DFT results

Ir2NiO6 (P4_2/mnm), (100) facet, 6.6 Å film by BEEF-vdW (remark: doubtful: it includes the strain energy of another functional's geometry) -> surface energy 1.53 J/m2
In5As2Sb3 (Cm), (010) surface, 6.7 Å film by DFT-PBEsol -> ionization energy 4.73 eV
CaW2B6 (Immm), neutral Ca-on-W antisite, 27-atom cell by r²SCAN+rVV10 -> density of states within about 0.4 eV of the Fermi level 0.218 states/eV per atom
BaSr5Ti4O14 (Cmmm) by hybrid DFT (HSE06) -> computed band gap 3.42 eV
MgLaPt4Al2 (R-3m), Cd-on-Al substitution, 1 in 8 by hybrid DFT (HSE06) -> density of states within about 0.4 eV of the Fermi level 0.333 states/eV per atom
V5Ga2C3 (R-3m), neutral vanadium-on-Ga antisite defect, 40-atom cell by DFT (r2SCAN) -> mean outward shift of the defect site's first shell of neighbours 0.001 Å, largest shift of a host atom 0.027 Å
Zr3VTe8 (R-3m), sheet, 2 layers by r²SCAN+D3(BJ) -> density of states within about 0.2 eV of the Fermi level 0.423 states/eV per atom
V4AgTe8 (I-4m2), neutral Ag-on-Te antisite (4-fold site), 26-atom cell, from the pure elements by hybrid DFT (HSE06) (remark: doubtful: it includes the strain energy of another functional's geometry) -> formation energy 1.59 eV